w-Al0.75Sc0.25N:La with La at 8.33% of cation sites, (0001) film under 0% biaxial strain, one quasirandom Al32Sc12La4N48 supercell, lowest of the unconstrained polarization-reversal paths found, 48 f.u. reversed; HSE06 on r²SCAN+rVV10 geometries (remark: not checked against measurements); polarization reversal barrier: 58.4 meV per formula unit
wurtzite-type GaN, (0001) film, -1% biaxial strain, homogeneous polarization switching via the h-BN-like structure; DFT-PBEsol (remark: not checked against measurements); polarization reversal barrier: 612.7 meV per formula unit
gadolinium- and titanium-doped Pca2_1 HfO2 with the two dopants on 12.5% and 6.25% of the cation sites respectively and 3.12% of the O sites vacant for charge compensation, zero stress, single Hf26Gd4Ti2O62 SQS cell, homogeneous polarization switching with polar and spacer layers interchanged; HSE06 on r²SCAN+rVV10 geometries (remark: not checked against measurements; the polar phase is strongly distorted); polarization reversal barrier: 56.1 meV per formula unit
Sn-doped polar orthorhombic Hf0.5Zr0.5O2 (Pca2₁) with Sn on 18.8% of cation sites, unstressed, one Hf13Zr13Sn6O64 SQS, uniform polarization inversion, SA-type oxygen displacement across the cation planes, Pbcm structure on the path; DFT-r2SCAN (remark: not checked against measurements); polarization reversal barrier: 165.2 meV per formula unit; ΔE between final and initial polarization states, E_final − E_initial, with dopants kept on their original sites: 2.5 meV per formula unit; ½ΔP on switching, c-axis component: 79.0 μC/cm²
w-GaN:La with La at 8.33% of cation sites, (0001)-oriented film at +2% epitaxial strain, biaxial, one Ga44La4N48 special quasirandom structure, uniform switching through the hexagonal layered (h-BN-type) phase; HSE06 on r²SCAN+rVV10 geometries (remark: not checked against measurements); polarization reversal barrier: 433.7 meV per formula unit
polar orthorhombic (Pca21) Hf0.5Zr0.5O2 with Ba on 3.12% of the cation sites and compensating vacancies on 1.56% of the O sites, cell relaxed to zero stress, single Zr16Hf15BaO63 SQS, all units switched together via the tetragonal structure; HSE06 on r²SCAN+rVV10 geometries (remark: not checked against measurements); polarization reversal barrier: 58.5 meV per formula unit
wurtzite-type AlN containing O at 12.5% of anion sites and charge-balancing cation vacancies at 4.17% of cation sites, unstressed, Al46N42O6 simulation cell, collective (uniform) polarization switching through a layered hexagonal intermediate structure; HSE06 on r²SCAN+rVV10 geometries (remark: not checked against measurements); polarization reversal barrier: 190.4 meV per formula unit
polar orthorhombic (Pca21) ZrO2 with In on 3.12% of the cation sites and Ta on 3.12% of the cation sites, stress-free, one quasi-random Zr30InTaO64 cell, uniform polarization reversal through the tetragonal structure; DFT-r2SCAN (remark: not checked against measurements); polarization reversal barrier: 40.6 meV per formula unit; ΔE between final and initial polarization states, E_final − E_initial, with dopants kept on their original sites: -0.8 meV per formula unit; ½ΔP on switching, c-axis component: 51.3 μC/cm²
polar orthorhombic (Pca21) ZrO2 with Y on 6.25% of the cation sites and Nb on 6.25% of the cation sites, (001) film at -2% biaxial strain, one quasi-random Zr28Y2Nb2O64 cell, uniform polarization reversal with oxygen crossing the cation planes, through Pbcm; DFT-r2SCAN (remark: not checked against measurements); polarization reversal barrier: 120.6 meV per formula unit; ΔE between final and initial polarization states, E_final − E_initial, with dopants kept on their original sites: 0.4 meV per formula unit; ½ΔP on switching, c-axis component: 65.5 μC/cm²
Al,Nb-codoped polar orthorhombic Hf0.5Zr0.5O2 (Pca2₁) with 12.5% Al and 12.5% Nb on the cation sites, zero stress, single Hf12Zr12Al4Nb4O64 SQS cell, homogeneous polarization switching with polar and spacer layers interchanged; DFT-r2SCAN (remark: not checked against measurements); polarization reversal barrier: 10.9 meV per formula unit; ΔE between final and initial polarization states, E_final − E_initial, with dopants kept on their original sites: 7.2 meV per formula unit; ½ΔP on switching, c-axis component: 30.9 μC/cm²
polar orthorhombic (Pca21) HfO2 with Ni on 6.25% of the cation sites and compensating vacancies on 3.12% of the O sites, stress-free, one quasi-random Hf30Ni2O62 cell, uniform polarization reversal through the tetragonal structure; DFT (LDA) (remark: not checked against measurements; the tetragonal structure is distorted); polarization reversal barrier: 60.2 meV per formula unit; ΔE between final and initial polarization states, E_final − E_initial, with dopants kept on their original sites: 8.4 meV per formula unit; ½ΔP on switching, c-axis component: 48.5 μC/cm²
polar orthorhombic (Pca21) HfO2 with Dy on 6.25% of the cation sites and compensating vacancies on 1.56% of the O sites, zero stress, single Hf30Dy2O63 SQS cell, homogeneous polarization switching with polar and spacer layers interchanged; DFT-r2SCAN (remark: not checked against measurements; another path to the same state is lower); polarization reversal barrier: 68.7 meV per formula unit
Sc-doped wurtzite AlN with Sc on 41.7% of cation sites, filling adjacent (0001) planes one after another, stress-free Al28Sc20N48 supercell, lowest-barrier unconstrained polarization reversal pathway found in 48 f.u.; r²SCAN+rVV10 (remark: not checked against measurements; its saddle is one of uniform reversal); polarization reversal barrier: 47.2 meV per formula unit
polar orthorhombic (Pca21) ZrO2 with Ba on 3.12% of the cation sites and compensating vacancies on 1.56% of the O sites, uniform cation-plane-crossing switching path through Pbcm (oxygen crosses), (001) film, ε_biax = 0%, one quasirandom Zr31BaO63 cell; DFT (LDA) (remark: not checked against measurements); polarization reversal barrier: 129.3 meV per formula unit; ΔE between final and initial polarization states, E_final − E_initial, with dopants kept on their original sites: -0.1 meV per formula unit; ½ΔP on switching, c-axis component: 63.2 μC/cm²
wurtzite GaN with Ca on 16.7% of the cation sites and Hf on 16.7% of the cation sites, stress-free, one quasi-random Ga32Ca8Hf8N48 cell, lowest unconstrained path found for polarization reversal in 48 formula units; DFT (LDA) (remark: not checked against measurements); polarization reversal barrier: 76.7 meV per formula unit
polar orthorhombic (Pca21) HfO2 with Ba on 3.12% of the cation sites and compensating vacancies on 1.56% of the O sites, (001) film at -2% biaxial strain, one quasi-random Hf31BaO63 cell, uniform polarization reversal with the polar and spacer layers swapping roles; DFT-PBEsol (remark: not checked against measurements); polarization reversal barrier: 92.1 meV per formula unit; ΔE between final and initial polarization states, E_final − E_initial, with dopants kept on their original sites: 36.9 meV per formula unit; ½ΔP on switching, c-axis component: 55.7 μC/cm²